Computed values

## ordered Ge0.5Si0.5O2 in P-421m
r²SCANh results
energy of formation: -2.4 eV per atom

## Li2MnO2 in Fdd2
DFT-r2SCAN results
density: 3.32 g/cm³
energy above competing phases: 48 meV/atom
cohesive energy: 4.33 eV/atom

## HfNi12Ga3 in P4/mmm
DFT-r2SCAN results
remark: the magnetic order is undecided
largest atomic moment: 0.38 μB
magnetisation: 0.17 T
size of the spin polarisation at Fermi level: 69 %
lead of parallel spins over the best other order: 1 meV per magnetic atom

## chalcopyrite Ga0.5Al0.5As
DFT-HSE06 results
computed least direct gap: 2.08 eV

## Co4Be3P in P1
DFT-r2SCAN results
largest atomic moment: 1.22 μB
magnetisation: 0.00 T
size of the spin polarisation at Fermi level: 0.0 %
lead of parallel spins over the best other order: -5 meV per magnetic atom

## NiTe in R-3m
r²SCAN+rVV10 results
density: 7.37 g/cm³
energy above competing phases: 26 meV/atom
cohesive energy: 3.89 eV/atom
states at Fermi level: 0.68 per eV per atom
experiment: NiTe (NiAs type, P63/mmc): density 8.08 g/cm³ (powder, pycnometry); NiTe (P63/mmc): cohesive energy 3.42 eV per atom (heats of formation)

## Cs3BP2 in R-3m
DFT-HSE06 results
computed band gap: 2.5 eV

## MnAs2 in I212121
DFT-r2SCAN results
energy of formation: -0.1 eV per atom

## AgCuCl2 in R3m
PBEsol with ACBN0's U's results
computed band gap by ACBN0: 1.52 eV

## In3CrTe5 in P3m1
r²SCAN+rVV10 results
energy of formation: -0.4 eV per atom

## CeTi2B6 in P6/mmm
DFT-PBE results
density: 5.70 g/cm³
energy above competing phases: 10 meV/atom
cohesive energy: 6.70 eV/atom
states at Fermi level: 0.37 per eV per atom

## CaRu2O6 in P-31m
DFT-r2SCAN results
energy of formation: -1.7 eV per atom

## RhSnS in P21/c
r²SCAN+rVV10 results
bulk modulus: 131 GPa

## MgB2C2 in Pnma
DFT-r2SCAN results
density: 2.43 g/cm³
energy above competing phases: 37 meV/atom
cohesive energy: 6.05 eV/atom

## MnCuSeAt in P3m1
r²SCAN+rVV10 results
energy of formation: -0.4 eV per atom

## N2O4 in P-1
r²SCAN+rVV10 results
bulk modulus: 12 GPa
experiment: N2O4 (ionic nitrosonium nitrate, orthorhombic, Pna21): bulk modulus 45.2 GPa (298 K, Birch-Murnaghan fit, extrapolated to zero pressure, X-ray diffraction compression)